Crystal, Space group, Case, Theory, Remark, γ_surf [J m-2]
MgCd2SSe2, Imm2, "(010)-oriented surface, 12.6 Å thick film", PBEsol+D3(BJ), doubtful: it includes the strain energy of another functional's geometry, 0.55
RuCo3, P-3m1, "(10-10) surface, 11.1 Å film", PBEsol, -, 2.53
ordered In0.2Al0.8As0.6Sb0.4, C2, "(100)-oriented surface, 14.1 Å thick film", HSE06, -, 1.17
BaCuCrAs2, I-4m2, "(100)-oriented surface, 8.1 Å thick film", WC, doubtful: it includes the strain energy of another functional's geometry, 1.02
Ti6RuCu5, Cmm2, "(010)-oriented surface, 13.1 Å thick film", LDA, doubtful: it includes the strain energy of another functional's geometry, 2.22
V4Ru4Ir5, I4/m, "(100) surface, 4.8 Å film", PBEsol, -, 3.47
FrPbSb, C2/m, "(110)-oriented surface, 8.6 Å thick film", SG4, doubtful: it includes the strain energy of another functional's geometry, 0.27
Sr2NiCu, R3m, "(11-20)-oriented surface, 4.2 Å thick film", WC, doubtful: it includes the strain energy of another functional's geometry, 0.94
Ag4Zn5, I4/mmm, "(100)-oriented surface, 8.2 Å thick film", HSE06, doubtful: it includes the strain energy of another functional's geometry, 0.99
GeSi6C, R3m, "(11-20)-oriented surface, 7.4 Å thick film", PBEsol, -, 1.28
Mg2Si, Fm-3m, "(311) surface, 22.9 Å film", HSE12s, doubtful: it includes the strain energy of another functional's geometry, 1.24
Au6GeBi2, P-3m1, "(0001)-oriented surface, 17.4 Å thick film", vdW-DF-cx, doubtful: it includes the strain energy of another functional's geometry, 0.96
KBaSb, F-43m, "(110) surface, 11.5 Å film", HSE06, -, 0.34
CdZn2O3, I-4m2, "(100)-oriented surface, 9.9 Å thick film", WC, doubtful: it includes the strain energy of another functional's geometry, 1.14
In2Ga2N3As, R3m, "(11-20)-oriented surface, 8.9 Å thick film", rev-vdW-DF2, doubtful: it includes the strain energy of another functional's geometry, 0.84
Mn2Rh3Sb, P-3m1, "(10-10)-oriented surface, 3.8 Å thick film", r²SCAN, doubtful: it includes the strain energy of another functional's geometry, 1.88